DFT results

phonons at Γ and the response to a field (r²SCAN) run on Ba₉Nb₂OCN₁₀ in P1̄ finished: εs (AMSET input) = 22.5, effective polar optical phonon energy = 36 meV
an independent-particle absorption spectrum (r²SCAN, shifted to HSE06's gap) run on ReMg₃H₇ in P6₃/mmc finished: calculated optical absorption edge minus bandgap = 0.13 eV, refractive-index anisotropy at 589 nm = 0.048, optical constant n at 589 nm = 2.23